Computed values

Crystal, Space group, Theory, Remark, Result
Sr2CaS3, Immm, r²SCAN+rVV10, -, C11 105 GPa; C12 19.8 GPa; C13 45.6 GPa; C22 130 GPa; C23 19.8 GPa; C33 106 GPa
La₆SeCl₈, R3̄, r²SCAN+rVV10, -, spectral width of the hyperbolic regime 1.16 eV; average interband ε₂ between 800 and 2500 nm 7.2
NaTl₂PaS₄, P2/m, r²SCAN+rVV10, -, "m*_DOS (electrons) 4.0 m₀; effective DOS N_c (T = 300 K) 2e+20 cm⁻³; energy separation to the next conduction band 0.08 eV; hole effective mass m_h* 0.76 m₀; m*_DOS,h 1.0 m₀; valence band effective density of states N_v at room temperature 2.6e+19 cm⁻³"
Mg₄TiZn₅, P4/mmm, DFT-r2SCAN, -, Ti-site V_zz 4.04 ×10²¹ V/m²; EFG asymmetry parameter η at the Ti site 0.00; Ti NQCC (absolute value) 24.1 MHz; highest ν_NQR(Ti) 5.17 MHz
Sc₃Ni₂Sn₄, C2/m, DFT-r2SCAN, -, average interband ε₂ between 800 and 2500 nm 27
PdAgZn₅, Imma, DFT-r2SCAN, -, mean Pd Bader volume 17.9 Å³; mean Ag Bader volume 19.5 Å³; mean Zn Bader volume 14.2 Å³
YMgPdCu, F4̄3m, DFT-r2SCAN, "metallic, and in good metals electrons carry most of the heat", electron thermal conductivity k_e at room temperature (WF law) 31 W/(m K); K/G 4.38; speed of longitudinal sound waves 4.19 km s⁻¹; shear sound velocity 1.75 km s⁻¹; average sound velocity 1.98 km s⁻¹; T_Debye 222 K; minimum lattice thermal conductivity 0.61 W/(m K)
Cr₂IrAl₂B₂, Cmmm, DFT-r2SCAN, -, enthalpy of formation -0.6 eV per atom